Calculated properties

Formula, System, Theory, Remark, Segregation energy from a substitutional site in bulk Rh (negative if bound) (most stable site) [eV]
Rh(111)/double-layer graphene coincidence interface containing P, "one solute atom per 0.81 nm², matched at 13:16 surface cells, rotated by 13.9°, graphene strained by -1.6% and -1.6%", RPBE+D4, "not checked against measurements; an idealized interface, with no sites tried inside the graphene; its dispersion energy is unsure; its electronic state is unsure", -1.20
"interfacial W in the Rh(111)/N-TaN(0001) coincidence interface (N-terminated TaN, WC structure type)", "one solute atom per 1.00 nm², matched at 16:13 surface cells, rotated by 13.9°, TaN strained by 1.5% and 1.5%", PBEsol, "not checked against measurements; an idealized interface, with no sites tried inside the TaN", -0.29
Zr at the coincidence interface of Rh(111) with Si-terminated 3C-SiC(111), "one solute atom per 0.75 nm², matched at 4:3 surface cells, rotated by 30°, SiC strained by 0.7% and 0.7%", PBEsol, "not checked against measurements; an idealized interface, with no sites tried inside the SiC", -0.36
Sn at the fcc Rh Σ9 (114)[1-10] symmetric tilt GB, one solute atom per 1.23 nm², PBEsol, the same calculation in r2SCAN missed its lab check, -0.70